DFT results

PBEsol gives the (010) face of Mn-Fe-Pt-Ni compound MnFe₄PtNi₂ (Cm) (4.1 Å thick layer) a workfunction of 4.37 eV.
LDA gives the (010) face of hafnium nickel phosphide Hf₂NiP (P2₁/m) (3.6 Å thick layer) a workfunction of 3.61 eV.
r2SCAN+SOC predicts that the (001) face of Pd-In-Ga compound Pd₈InGa₂ (Immm) (12.1 Å thick layer) has a workfunction of 4.82 eV.
HSE06 predicts that a (001)-oriented film of Ta-Rh compound TaRh₂ (roughly 12 Å in thickness, outermost Rh sites occupied by Ir) has a workfunction of 4.14 eV.